Computed values

Calculations on NiBi₂ in C2/m, No. 12 (uniaxially strained by +1.6% along [001]) with PBEsol (remark: without LO-TO splitting) yield a highest-frequency Γ mode without LO–TO splitting of 218 cm⁻¹.
With HSE12s+SOC, we obtain for BaScSb in P4/nmm a calculated band gap Eg of 0.0 eV.
Calculations on yttrium niobate in I4₁/amd, No. 141 with WC (remark: doubtful: it includes the strain energy of another functional's geometry) yield a formation energy of -3.3 eV per atom.
Calculations on ordered Fe₂Sb₀.₅As₀.₅ in Imma, No. 74 with PBEsol+SOC yield a density of states within about 0.4 eV of the Fermi energy of 0.982 states/eV per atom, a maximum local spin moment of 2.496 Bohr magnetons and a maximum absolute site-resolved orbital moment m_orb of 0.077 Bohr magnetons.
With AFQMC, we obtain for NaBeSb in P6̄m2, No. 187 a cohesion energy of 2.759 eV per atom.
With rMS-RPBEl, we obtain for Ra₄BiP₃H₄ in R3m, No. 160 an effective mass of electrons of 0.52 m_e.
Calculations on CaMgSe₂ in R3̄m, No. 166 with ωB97X yield a calculated band gap Eg of 7.9 eV.
With optB88-vdW, we obtain for AgCd2GaSe4 in I-42m an average volume per atom of 28 A^3/atom.